First-principles data

| compound | system | method | remark | β [°] | average volume per cation [Å3] |
|---|---|---|---|---|---|
| O-deficient Sr-doped monoclinic ZrO2 (P21/c), 3.12% of cations replaced by Sr, 1.56% of O sites vacant to balance the dopant and 3.12% more vacant and uncompensated | fully relaxed, single Zr31SrO61 SQS | r2SCAN+rVV10 | - | 98.7 | 35.04 |
| C-substituted m-phase ZrO2 (P21/c) with an anion-site C fraction of 3.12% and a compensating O-vacancy fraction of 3.12% | fully relaxed Zr32C2O60 supercell | r2SCAN+rVV10 | - | 99.6 | 35.42 |
| monoclinic (P21/c) ZrO2 with La on 6.25% of the cation sites, Sc on 6.25% of the cation sites and compensating vacancies on 3.12% of the O sites | stress-free, one quasi-random Zr28La2Sc2O62 cell | r2SCAN+rVV10 | - | 97.8 | 35.47 |
| Mg-doped m-Hf0.25Zr0.75O2 (P21/c), 3.12 cat% Mg, with 1.56% compensating O vacancies | fully relaxed, single Zr24Hf7MgO63 SQS | r2SCAN+rVV10 | - | 99.3 | 34.84 |
| Tb-doped m-Hf0.5Zr0.5O2 (P21/c), 6.25 cat% Tb, with 1.56% compensating O vacancies | fully relaxed, single Hf15Zr15Tb2O63 SQS | r2SCAN+rVV10 | - | 99.2 | 35.20 |
| (Si, Ce) co-doped monoclinic Hf0.5Zr0.5O2 (P21/c) with 6.25% Si and 6.25% Ce on the cation sites | fully relaxed, single Hf14Zr14Si2Ce2O64 SQS | r2SCAN+rVV10 | the monoclinic phase is strongly distorted | 98.1 | 35.03 |